{"compound": "H-terminated Si0.5Ge0.5(100)-(2×1) (one H per dimer atom)", "system": "Si atom (in Cl3Si; bonded to 3 Cl, and to Si of the surface) of the adsorbed product of the step Si-H* + SiCl4 → Si-SiCl3* + HCl, adsorbed at an areal density of 0.82/nm²", "method": "r2SCAN ΔSCF on r2SCAN+rVV10 geometries", "remark": "its lab check passed, but had no case like this; one random arrangement of the alloy; the product may have lower forms", "Si 2p3/2 BE (vs. E_vac of the adsorbate-free surface, one-point calibration to experiment) [eV]": 106.96, "ΔBE(Si 2p3/2) vs. the substrate peak [eV]": 3.01, "initial-state component of the Si 2p3/2 binding energy shift with respect to the substrate line [eV]": 2.00, "final-state term of ΔE_B(Si 2p3/2) relative to the substrate peak [eV]": 1.01}
{"compound": "dimerized Si(100) (2×1) with a monolayer of Cl, one on each dimer atom", "system": "surface Si atom (bonded to 3 Si, and to O of the adsorbate; 1.8 Å below the adsorbate-free surface's top heavy atom) beside reacted Ti(OMe)4 (turned into C4H12ClO4Ti (with Cl from the slab, on Si)), adsorbed at an areal density of 0.85/nm²", "method": "HSE06 ΔSCF on r2SCAN+rVV10 geometries", "remark": "its lab check passed, but had no case like this; other products may be lower", "Si 2p3/2 BE (vs. E_vac of the adsorbate-free surface, one-point calibration to experiment) [eV]": 106.10, "ΔBE(Si 2p3/2) vs. the substrate peak [eV]": 1.03}
{"compound": "clean NiSi(010) surface (indexed in Pnma with b as the shortest axis)", "system": "Si atom (bonded to O and 3 C) of intact adsorbed SiMe3(OH), adsorbed at an areal density of 0.89/nm²", "method": "PBEsol ΔSCF on r2SCAN+rVV10 geometries", "remark": "its lab check passed, but had no case like this; the thin slab distorts; the surface is metastable, as it has a lower form; the hole is probably overscreened in this small cell", "Si 2p3/2 core-level binding energy (CLBE, Fermi-level reference, aligned to one measured peak) [eV]": 101.90, "ΔBE(Si 2p3/2) vs. the substrate peak [eV]": 2.13}
{"compound": "SiO2 (amorphous, dried, strained and exposed Si, free OH: 1.4/nm²)", "system": "surface Si atom (bonded to 4 O, and to 2 N of the adsorbate; 1.2 Å below the adsorbate-free surface's top heavy atom) beside intact adsorbed Ta(NMe2)5, adsorbed at an areal density of 0.69/nm²", "method": "PBEsol ΔSCF on r2SCAN+rVV10 geometries", "remark": "its lab check passed, but had no case like this; one small patch, and a learned potential made the glass; the surface is metastable, as it has a lower form; at best metastable, as a reacted form is lower", "Si 2p3/2 BE (vs. E_vac of the adsorbate-free surface, one-point calibration to experiment) [eV]": 108.34, "ΔBE(Si 2p3/2) vs. the substrate peak [eV]": -0.23}
{"compound": "clean β-Si3N4(0001) slab", "system": "surface Si atom (bonded to 3 N, and to N of the adsorbate; 0.3 Å below the adsorbate-free surface's top heavy atom; one of 3 alike) beside intact adsorbed Ti(NMe2)4, adsorbed at an areal density of 0.67/nm²", "method": "PBEsol ΔSCF on r2SCAN+rVV10 geometries", "remark": "its lab check passed, but had no case like this; the surface is metastable, as it has a lower form; at best metastable, as a reacted form is lower", "Si 2p3/2 BE (vs. E_vac of the adsorbate-free surface, one-point calibration to experiment) [eV]": 106.70, "ΔBE(Si 2p3/2) vs. the substrate peak [eV]": -0.03}
{"compound": "amorphous HfO2 bearing 6.7 fluorine atoms per square nanometer", "system": "Si atom (bonded to H and 3 C) of intact adsorbed SiHMe3, adsorbed at an areal density of 0.84/nm²", "method": "HSE06 ΔSCF on r2SCAN+rVV10 geometries", "remark": "its lab check passed, but had no case like this; one small patch, and a learned potential made the glass; the surface is metastable, as it has a lower form", "Si 2p3/2 BE (vs. E_vac of the adsorbate-free surface, one-point calibration to experiment) [eV]": 106.42}
{"compound": "bare TiSi2 (001) substrate (C54 phase)", "system": "surface Si atom (bonded to 2 Si and 4 Ti, and to Se of the adsorbate; level with the adsorbate-free surface's top heavy atom) beside reacted H2Se (split into HSe (on Si and Ti) and H (on Si and Ti)), adsorbed at an areal density of 0.64/nm²", "method": "PBEsol ΔSCF on r2SCAN+rVV10 geometries", "remark": "its lab check passed, but had no case like this; the thin slab distorts; the surface is metastable, as it has a lower form; other products may be lower", "Si 2p3/2 core-level binding energy (CLBE, Fermi-level reference, aligned to one measured peak) [eV]": 99.73, "ΔBE(Si 2p3/2) vs. the substrate peak [eV]": 0.57}